Computed values

formula  system  functional  remark  result
thermal ALD of Ru on Ru(0001) from Ru(EtCp)2, then O3, then H2  doses: 10 Pa for 2 s then 100 Pa for 10 s then 100 Pa for 10 s, with 5 s purges  a mean-field microkinetic model on rev-vdW-DF2 (worse than guessing on published processes)  this model missed its lab check; the model has no sink for the precursor's carbon, so any that stays limits growth; self-limited growth  net Ru growth per cycle at 200 °C 1.2 atoms/nm²; net Ru growth per cycle at 300 °C 1.3 atoms/nm²; net Ru growth per cycle at 400 °C 1.3 atoms/nm²
aqueous conversion of [In(C4H4O6)(OH)(H2O)2] (octahedral, singlet, ligand bound by 1 alcohol OH and 2 carboxyl O, protonated at alcohol O and coordinated alcohol O) to [In(C4H4O6)(OH)(H2O)4] (octahedral, singlet, ligand bound by 1 carboxyl O, protonated at alcohol O ×2)  balanced by liquid water; ligand, in any protonation state: L-tartrate  ωB97M-V/SMD//B3LYP-D4 with 12 explicit outer waters and a learned potential's vibrations  not checked against measurements; unsure by about 10 kJ/mol  Gibbs energy change under standard-state conditions at 25 °C 1.0 kJ/mol
amorphous InZnO_x (In/Zn = 5/1)  metal with the most spin at an O vacancy (charge +1)  HSE06 on r2SCAN geometries  not checked against measurements; a learned potential made the glass; this method's Ga and In couplings were 30 to 70% too small in two measured radicals; the isotropic part lacks core polarization; such forms are almost never the stable ones; most sites may ionize in a larger cell  isotropic ¹¹⁵In hyperfine coupling (mean over 10 sites where that is In) 3107 MHz; minimum ¹¹⁵In a_iso across the 10 sites where that metal is indium 1432 MHz; isotropic ¹¹⁵In HFCC (maximum over 10 sites with In as that atom) 4497 MHz; scatter (1σ) of the isotropic ¹¹⁵In hyperfine coupling (over 10 sites where that is In) 1001 MHz
amorphous TiO₂ with 4.1 OH per 100 Å² of surface  tetraisopropoxohafnium adsorbed, 1.46 nm² cell  transition-state theory on optB88-vdW//r2SCAN+rVV10  not checked against measurements; one patch of a glass that a learned potential made  activation energy for molecular desorption from the Arrhenius equation at 250 °C 2.89 eV; common logarithm of k_des in s⁻¹ for the molecularly adsorbed species leaving intact at 150 °C -10.9; common logarithm of k_des in s⁻¹ for the molecularly adsorbed species leaving intact at 250 °C -4.3; common logarithm of k_des in s⁻¹ for the molecularly adsorbed species leaving intact at 350 °C 0.1; common logarithm of k_des in s⁻¹ for the molecularly adsorbed species leaving intact at 450 °C 3.3
aqueous-phase hydrolysis of the Si-O linkage by water in the Si(OSiH₃)₂(OCH₃)-OSiH₃ cluster representing SiO₂  3 further explicit waters, in pure water, associative path  ωB97M-V/SMD//B3LYP-D4  this method missed its lab check  ΔG‡ at 25 °C (maximum rise in G from the reactants or any prior minimum) 84.3 kJ/mol; log₁₀(k_TST/s⁻¹) per bond (pure H₂O, 25 °C) -2.0
B substituting for Si at the coincidence interface of Si-terminated CoSi2(111) with two sheets of graphene  substituting on the most compressed Si site, one solute atom per 1.10 nm², matched at 3:7 surface cells, rotated by 10.9°, graphene strained by 0.1% and 0.1%  r2SCAN+rVV10  not checked against measurements; an idealized interface, with no sites tried inside the graphene  impurity segregation energy with respect to a substitutional lattice site in bulk CoSi₂ (negative if bound) -0.45 eV
amorphous InGaZnO4 of low density (4.75 g/cm³)  Ga atom (bonded to 4 O; 3.83 Å from the defect) at interstitial H (charge -1; as H on metal; nearest metals In at 1.7 Å, Zn at 2.8 Å, Ga at 3.6 Å and Ga at 3.8 Å)  HSE06 on r2SCAN geometries  such values missed their lab check; a learned potential made the glass; usually not the lowest form at this charge  quadrupole interaction constant C_Q of the ⁷¹Ga nucleus -10.2 MHz
AlN(101̄0) with 1 ML NH₂ atop surface Al and 1 ML H atop surface N (one per site)  band of the wag of NH2 bonded to Al (mixed with the torsion of NH2 bonded to Al; 5 modes per cell) at the reacting site before the step N-H* + MoO2Cl2 → N-MoO2Cl* + HCl, 0.9 nm² cell  r2SCAN+rVV10  not checked against measurements; less sure, as it couples to atoms that were held  IR intensity per cell with the field normal to the surface 1.9 km/mol
aqueous reaction CH3C(O)OOH + H14OSi9 (SMILES O[Si]12[SiH2][SiH]3[SiH2][SiH]([SiH2][SiH]1[SiH2]3)[SiH2]2) → CH3COOH + H14O2Si9 (SMILES O[Si]12O[SiH2][SiH]3[SiH2][SiH]([SiH2][SiH]1[SiH2]3)[SiH2]2)  undissociated molecules at 1 mol/L in pure water, no explicit solvent  LC-ωPBE-D3(BJ)/SMD//B3LYP-D4  checked against only a few measurements  ΔG_rxn at 25 °C -503.2 kJ/mol
short-circuited Ni/o-Hf₀.₅Zr₀.₅O₂/Ni heterostructure (polar Pca2_1 phase, all layers (111)-oriented)  6 cation planes thick, ordered alloy, fcc Ni strained to fit the film, abrupt single-domain model, polarization counted from cubic fluorite  PBEsol with a finer k-mesh on r2SCAN+rVV10 geometries  the same calculation in r2SCAN+rVV10 missed its lab check; includes any change in the interface's bonding  electron barrier with polarization pointing away from the electrode minus that with it pointing toward the electrode -0.05 eV
amorphous multicomponent oxide with In, Ga and Zn cations in a mole ratio of 3:1:1  O atom (bonded to 3 In and 1 Zn at 2.01 to 2.15 Å), defect-free, quenched sample 4  r2SCAN with semicore states  such values missed their lab check; a learned potential made the glass  electric quadrupole coupling constant C_Q of the O-17 nucleus -1.29 MHz
gas-phase ion-pair dissociation e⁻ + MnO₃Cl → MnO₃⁺ (rearranged) + Cl⁻ + e⁻  -  PBE0-D3(BJ)//ωB97X-D3(BJ)  not checked against measurements; the double hybrid and the other functionals disagree  minimum energy thermochemically required for the reaction at 0 K 8.95 eV